Computed values

Al3Au2Tl in R-3m, No. 166 was studied in r²SCAN, where its calculated density equals 8.97 g/cm³, its energy above the lowest-energy combination of other phases equals 50 meV/atom, its atomization energy per atom equals 3.61 eV atom⁻¹ and its total DOS at the Fermi energy equals 0.31 per eV per atom.

Within r2SCAN+rVV10, Mg5Se8Sr3 in R-3m, No. 166 is found to have a calculated density of 4.43 g/cm³, an energy above the lowest-energy combination of other phases of 58 meV/atom and an atomization energy per atom of 4.04 eV atom⁻¹.

Within r²SCAN, Ca3Li4N6Si2 in C2/m, No. 12 is found to have a calculated density of 2.87 g/cm³, an energy above the lowest-energy combination of other phases of -28 meV/atom and an atomization energy per atom of 4.53 eV atom⁻¹.

BaFLiTe in P4/nmm, No. 129 was studied in r2SCAN+rVV10, where its calculated density equals 4.96 g/cm³, its energy above the lowest-energy combination of other phases equals 49 meV/atom and its atomization energy per atom equals 4.42 eV atom⁻¹.

Within r2SCAN+rVV10, B8C8Nd7S3SeTe in Aea2, No. 41 is found to have a calculated density of 5.88 g/cm³, an energy above the lowest-energy combination of other phases of 16 meV/atom and a total DOS at the Fermi energy of 0.12 per eV per atom.

Hg4PdPt3 in P4/mmm, No. 123 was studied in PBEsol, where its calculated density equals 18.14 g/cm³, its energy above the lowest-energy combination of other phases equals 35 meV/atom and its total DOS at the Fermi energy equals 0.25 per eV per atom.

MnFe2Ge3 in Cmmm was studied in r²SCAN, where its calculated density equals 7.23 g/cm³, its energy above the lowest-energy combination of other phases equals 54 meV/atom, its atomization energy per atom equals 4.07 eV atom⁻¹ and its total DOS at the Fermi energy equals 0.43 per eV per atom.

Within r²SCAN, Sc4Co7Ge in P-3m1 is found to have a calculated density of 6.52 g/cm³, an energy above the lowest-energy combination of other phases of 20 meV/atom, an atomization energy per atom of 4.78 eV atom⁻¹ and a total DOS at the Fermi energy of 0.82 per eV per atom.

Mo4Re3Si24W5 in C2/m, No. 12 was studied in r²SCAN, where its calculated density equals 8.81 g/cm³, its energy above the lowest-energy combination of other phases equals 32 meV/atom, its atomization energy per atom equals 5.82 eV atom⁻¹ and its total DOS at the Fermi energy equals 0.19 per eV per atom.

Within r²SCAN, BaGe3O9Sr2 in P-1, No. 2 is found to have a calculated density of 4.81 g/cm³, an energy above the lowest-energy combination of other phases of -11 meV/atom and an atomization energy per atom of 5.35 eV atom⁻¹.

Sr3AlZrTaO9 in P3m1 was studied in r²SCAN, where its calculated density equals 6.21 g/cm³, its energy above the lowest-energy combination of other phases equals 25 meV/atom and its atomization energy per atom equals 6.63 eV atom⁻¹.

Within r²SCAN, Cl12H12N3RbSn4 in P1, No. 1 is found to have a calculated density of 2.52 g/cm³, an energy above the lowest-energy combination of other phases of 1 meV/atom and an atomization energy per atom of 3.19 eV atom⁻¹.

ordered LiGa0.5Al0.5O2 in P2/m, No. 10 was studied in r²SCAN, where its calculated density equals 4.31 g/cm³, its energy above the lowest-energy combination of other phases equals 30 meV/atom and its atomization energy per atom equals 5.18 eV atom⁻¹.

La3Tl2 in P42/mnm, No. 136 was studied in r²SCAN, where its calculated density equals 8.16 g/cm³, its energy above the lowest-energy combination of other phases equals 54 meV/atom, its atomization energy per atom equals 3.63 eV atom⁻¹ and its total DOS at the Fermi energy equals 0.75 per eV per atom.

Ca3Ni13Sr in R3m, No. 160 was studied in r²SCAN, where its calculated density equals 6.16 g/cm³, its energy above the lowest-energy combination of other phases equals 70 meV/atom, its atomization energy per atom equals 4.05 eV atom⁻¹ and its total DOS at the Fermi energy equals 0.74 per eV per atom.

AlLi3O3 in C2221, No. 20 was studied in r²SCAN, where its calculated density equals 2.49 g/cm³, its energy above the lowest-energy combination of other phases equals 87 meV/atom and its atomization energy per atom equals 4.88 eV atom⁻¹.

Within r²SCAN, Al2Fe2Ge in C2/m, No. 12 is found to have a calculated density of 5.52 g/cm³, an energy above the lowest-energy combination of other phases of 119 meV/atom, an atomization energy per atom of 4.16 eV atom⁻¹ and a total DOS at the Fermi energy of 0.50 per eV per atom.

Within r²SCAN, Tm8Co3Pt21 in I4/mmm is found to have a calculated density of 17.68 g/cm³, an energy above the lowest-energy combination of other phases of 58 meV/atom and a total DOS at the Fermi energy of 0.56 per eV per atom.

Within r2SCAN+U, Cu3O4V in C2/c, No. 15 is found to have a calculated density of 5.53 g/cm³ and an energy above the lowest-energy combination of other phases of 36 meV/atom.

N2NiW in P63/mmc, No. 194 was studied in r²SCAN, where its calculated density equals 11.78 g/cm³, its energy above the lowest-energy combination of other phases equals 27 meV/atom, its atomization energy per atom equals 5.87 eV atom⁻¹ and its total DOS at the Fermi energy equals 0.11 per eV per atom.

Within r²SCAN, ordered Sr0.5Ca0.5O2 in C2, No. 5 is found to have a calculated density of 3.94 g/cm³, an energy above the lowest-energy combination of other phases of 12 meV/atom and an atomization energy per atom of 4.64 eV atom⁻¹.

Within r²SCAN, O3TlV in Pc, No. 7 is found to have a calculated density of 5.75 g/cm³ and an atomization energy per atom of 5.15 eV atom⁻¹. In experiments on O3TlV (Pbcm), the density is 6.09 g/cm³ (290 K).

AuBiCl4 in P4122, No. 91 was studied in r²SCAN, where its calculated density equals 4.30 g/cm³, its energy above the lowest-energy combination of other phases equals 61 meV/atom and its atomization energy per atom equals 2.60 eV atom⁻¹.

Within r²SCAN, PtSi2 in Cmce, No. 64 is found to have a calculated density of 8.99 g/cm³, an energy above the lowest-energy combination of other phases of 130 meV/atom, an atomization energy per atom of 5.33 eV atom⁻¹ and a total DOS at the Fermi energy of 0.23 per eV per atom.